| crystal | symmetry | case | lab value | theory | result |
|---|---|---|---|---|---|
| BaInS2Cl | Pmc21 | - | - | r²SCAN+rVV10 | crystal density 4.23 g cm⁻³; energy relative to competing phases 52 meV atom⁻¹; E_coh 4.26 eV per atom |
| SrNi2GeP | P4/nmm | - | - | r2SCAN | crystal density 6.06 g cm⁻³; E_coh 4.36 eV per atom; D(E_F) 0.603 per eV per atom |
| ScCoAl | Pnma | - | - | r2SCAN | crystal density 4.69 g cm⁻³; E_coh 4.53 eV per atom; D(E_F) 0.59 per eV per atom |
| Ba4Mg2Ta2O11 | I4/mmm | spin-restricted | - | r2SCAN | crystal density 6.96 g cm⁻³; E_coh 6.26 eV per atom |
| Cs2SiP2 | Ibam | - | - | r²SCAN+rVV10 | crystal density 3.66 g cm⁻³; energy relative to competing phases -109 meV atom⁻¹; E_coh 3.34 eV per atom |
| BaCd(CO3)F2 | P63/m | - | - | r2SCAN | crystal density 5.40 g cm⁻³; energy relative to competing phases 22 meV atom⁻¹; E_coh 5.11 eV per atom |
| BaTiS3 | Cmc21 | - | - | PBE | crystal density 3.99 g cm⁻³; energy relative to competing phases -7 meV atom⁻¹; E_coh 4.96 eV per atom; D(E_F) 0.01 per eV per atom |
| Ti2Ga | P63/mmc | - | - | r2SCAN | crystal density 5.68 g cm⁻³; energy relative to competing phases -6 meV atom⁻¹; E_coh 4.53 eV per atom; D(E_F) 0.70 per eV per atom |
| BaMgSi | P4/nmm | - | density = 3.76 g/cm³ (anti-PbFCl type, from cell volume, X-ray) | r2SCAN | crystal density 3.70 g cm⁻³; energy relative to competing phases -98 meV atom⁻¹; E_coh 3.28 eV per atom; D(E_F) 0.08 per eV per atom |
| Sr3CdCl8 | R-3m | - | - | vdW-DF3-opt2 | crystal density 3.43 g cm⁻³; energy relative to competing phases 65 meV atom⁻¹ |
| Sr8Mn2FeN8 | C2/m | - | - | r2SCAN | crystal density 4.52 g cm⁻³; energy relative to competing phases -1 meV atom⁻¹; E_coh 4.21 eV per atom; D(E_F) 0.20 per eV per atom |
| CuPt-ordered InGaAs2 | R3m | - | - | r²SCAN+rVV10 | crystal density 5.49 g cm⁻³; energy relative to competing phases 34 meV atom⁻¹; E_coh 3.32 eV per atom |